Task: estimate the PBEsol ΔSCF on r²SCAN+rVV10 geometries result for a surface Zn atom (bonded to 3 O, and to F of the adsorbate; 1.8 Å below the adsorbate-free surface's top heavy atom) beside intact adsorbed ClF3 on bare a-InGaZnO4 (areal coverage of 0.86 per square nanometer) (remark: its lab check passed, but had no case like this; one small patch, and a learned potential made the glass; partly dissociated, with a bond stretched by over 18%; its calibration, in a metal, may not carry over; at best metastable, as a reacted form is lower).
Answer: core-level Zn 2p3/2 binding energy (from the vacuum level of the adsorbate-free surface, calibrated to one measured line) 1027.49 eV

Q: What does PBEsol ΔSCF on r²SCAN+rVV10 geometries give for a surface Zn atom (bonded to 4 O; 1.3 Å below the adsorbate-free surface's top heavy atom; one of 2 alike) beside intact adsorbed MeOH on hydroxylated wurtzite ZnO(0001), with 5.6 bridging OH per nm² (coverage 0.92 per nm²) (remark: the slab has an unscreened polarization field; the slab's own field lowers the top's lines by roughly 0.2 eV against the substrate's; its calibration, in a metal, may not carry over; a bond of the surface opens)?
A: The core-level Zn 2p3/2 binding energy (from the vacuum level of the adsorbate-free surface, calibrated to one measured line) is 1024.32 eV.